1. SrSi$_x$Ge$_{1-x}$O$_3$ (x = 0.875) [C2/c], chemically disordered alloy: r²SCAN average Si–O bond length 1.63 Å, average Ge–O bond length 1.75 Å
2. GdAl$_x$Ga$_{1-x}$O$_3$ (x = 0.625) [Pnma], chemically disordered alloy: r²SCAN average Al–O bond length 1.92 Å, average Ga–O bond length 1.97 Å
3. AlSb$_{1-x}$As$_x$ (x = 0.891) [F$\bar{4}$3m], chemically disordered alloy: r²SCAN+rVV10 average Al–Sb bond length 2.61 Å, average Al–As bond length 2.46 Å
4. Ge(Se$_{1-x}$S$_x$)$_2$ (x = 0.25) [Fdd2], chemically disordered alloy: r²SCAN+rVV10 average Ge–Se bond length 2.36 Å, average Ge–S bond length 2.24 Å
5. (Y$_x$Sc$_{1-x}$)$_2$O$_3$ (x = 0.625) [Ia$\bar{3}$], chemically disordered alloy: r²SCAN average Y–O bond length 2.27 Å, average Sc–O bond length 2.16 Å
6. Ga$_x$Al$_{1-x}$As (x = 0.255) [F$\bar{4}$3m], chemically disordered alloy: r²SCAN average Ga–As bond length 2.46 Å, average Al–As bond length 2.46 Å
7. Nb$_2$Al$_{0.75}$Ga$_{0.25}$C [P6$_3$/mmc], chemically disordered alloy: r²SCAN average Nb–Al bond length 2.86 Å, average Nb–Ga bond length 2.85 Å, average first-neighbour Al–Al interatomic distance 3.10 Å, average Al–Ga bond length 3.12 Å, average first-neighbour Ga–Ga interatomic distance 3.14 Å
8. Ni0.75Cu0.25Nb2O6 [Pbcn], random alloy: r²SCAN+U average Ni–O bond length 2.07 Å, average Cu–O bond length 2.07 Å
9. Hf$_x$Mo$_{1-x}$O$_2$ (x = 0.875) [P2$_1$/c], chemically disordered alloy: r²SCAN average Hf–O bond length 2.14 Å, average Mo–O bond length 2.11 Å
10. Ti$_x$Zn$_{1-x}$NiSb (x = 0.5) [F$\bar{4}$3m], chemically disordered alloy: r²SCAN average Ti–Ni bond length 2.53 Å, average Zn–Ni bond length 2.59 Å
11. Cu2ZnSi0.917Ge0.083Te4 [I-42m], random alloy: r²SCAN+rVV10 average Si–Te bond length 2.55 Å, average Ge–Te bond length 2.63 Å
12. Ge$_x$Zn$_{1-x}$Te (x = 0.756) [R3m], chemically disordered alloy: r²SCAN+rVV10 (remark: The semilocal gap was 0.06 eV narrower at other k-points than at the end members' valleys, so the gap is too wide by about that) average Ge–Te bond length 2.80 Å, average Zn–Te bond length 2.60 Å